DFT results

Compound; Case; Functional; Remark; Thermochemical reaction threshold ΔE(0 K) [eV]
the gas-phase ion-pair formation e⁻ + TeH(OEt) → TeH⁻ + OEt⁺ (rearranged) + e⁻; -; PBE0-D3(BJ)//ωB97X-D3(BJ); not checked against measurements; 6.28
gas-phase dissociative ionization e⁻ + Zn(iBu) → Zn + iBu⁺ (rearranged) + 2 e⁻; -; r2SCAN-D4//ωB97X-D3(BJ); not checked against measurements; 7.05
electron-attachment-induced dissociation of gaseous AuF into F⁻ and a neutral gold atom; -; ωB97M-V//ωB97X-D3(BJ); not checked against measurements; -0.27
gas-phase dissociative ionization e⁻ + GaH(OMe) → Ga(OMe)⁺ + H + 2 e⁻; -; CCSD(T)//ωB97X-D3(BJ); not checked against measurements; 10.15
gas-phase ion-pair formation e⁻ + Mg(OH)(OEt) → Mg(OEt)⁺ + OH⁻ + e⁻; -; r2SCAN-D4//ωB97X-D3(BJ); not checked against measurements; 10.16
AlBr⁺ formation from gas-phase AlClBr (e⁻ + AlClBr → AlBr⁺ + Cl + 2e⁻); -; ωB97M-V//ωB97X-D3(BJ); not checked against measurements; 11.97
the gas-phase ion-pair formation e⁻ + GeCl(NMe2)2 → GeCl(NMe2)⁺ + NMe2⁻ + e⁻; -; PBE0-D3(BJ)//ωB97X-D3(BJ); not checked against measurements; 8.77
dissociative electron capture by gaseous MoOCl₂ to give MoOCl⁻ and atomic chlorine; -; PBE0-D3(BJ)//ωB97X-D3(BJ); "not checked against measurements; a ground state's spin is unsure"; 3.08
gas-phase dissociative electron attachment e⁻ + SiMe3(tBu) → SiMe3 + tBu⁻; -; r2SCAN-D4//ωB97X-D3(BJ); not checked against measurements; 3.33
gas-phase ion-pair dissociation e⁻ + IrClBr → IrBr⁺ + Cl⁻ + e⁻; -; CCSD(T)//ωB97X-D3(BJ); not checked against measurements; 9.20
the gas-phase dissociative ionization e⁻ + Si(OMe)3(OCH2CF3) → Si(OMe)3⁺ + OCH2CF3 + 2 e⁻; -; ωB97M-V//ωB97X-D3(BJ); not checked against measurements; 11.43
gas-phase ion-pair formation e⁻ + TiCpCl2 → TiCpCl⁺ + Cl⁻ + e⁻; -; ωB97M-V//ωB97X-D3(BJ); not checked against measurements; 7.58
the gas-phase ion-pair formation e⁻ + CH3Cl → CH2Cl⁺ + H⁻ + e⁻; -; CCSD(T)//ωB97X-D3(BJ); not checked against measurements; 12.19
capture of a free electron by vapor-phase SiF₂(OH) with dissociation to SiF₂⁻ + OH; -; PBE0-D3(BJ)//ωB97X-D3(BJ); not checked against measurements; 3.00
gas-phase dissociative electron attachment e⁻ + Hf(SMe)4 → Hf(SMe)3⁻ + SMe; -; B2GP-PLYP-D3(BJ)//ωB97X-D3(BJ); "not checked against measurements; a ground state's spin is unsure"; 3.39
gas-phase dissociative ionization e⁻ + 1,3,5-C6H3F3 → C6H2F3 (SMILES Fc1[c]c(F)cc(F)c1) + H⁺ + 2 e⁻; parent molecule: 1,3,5-trifluorobenzene; r2SCAN-D4//ωB97X-D3(BJ); -; 18.46
gas-phase ion-pair formation e⁻ + ZnCl2(NMe3) → ZnCl(NMe3)⁺ + Cl⁻ + e⁻; -; B2GP-PLYP-D3(BJ)//ωB97X-D3(BJ); not checked against measurements; 6.83
gas-phase ion-pair dissociation e⁻ + Nb(O)H → NbH⁺ + O⁻ + e⁻; -; PBE0-D3(BJ)//ωB97X-D3(BJ); not checked against measurements; 13.13
gas-phase dissociative ionization e⁻ + Ni(MeCp) → Ni + MeCp⁺ + 2 e⁻; -; CCSD(T)//ωB97X-D3(BJ); "not checked against measurements; a ground state's spin is unsure"; 11.25
gas-phase ion-pair formation e⁻ + Mo(CO)3(CNMe) → Mo(CO)3⁺ + CNMe⁻ (as loosely held pieces) + e⁻; CNMe: methyl isocyanide; ωB97M-V//ωB97X-D3(BJ); "not checked against measurements; far from the other functionals"; 9.61
gas-phase dissociative electron attachment e⁻ + GeF4(NCMe) → GeF4⁻ + MeCN; NCMe: acetonitrile; B2GP-PLYP-D3(BJ)//ωB97X-D3(BJ); not checked against measurements; -1.06
gas-phase dissociative electron attachment e⁻ + SiH3(tBu) → SiH2(tBu)⁻ + H; -; CCSD(T)//ωB97X-D3(BJ); not checked against measurements; 2.58
gas-phase dissociative ionization e⁻ + MeSO3H → SO2(OH)⁺ + CH3 + 2 e⁻; parent molecule: methanesulfonic acid; ωB97M-V//ωB97X-D3(BJ); not checked against measurements; 12.85
gas-phase ion-pair formation e⁻ + Si(NMe2)2(OiPr) → Si(NMe2)(OiPr)⁺ + NMe2⁻ + e⁻; -; PBE0-D3(BJ)//ωB97X-D3(BJ); not checked against measurements; 9.23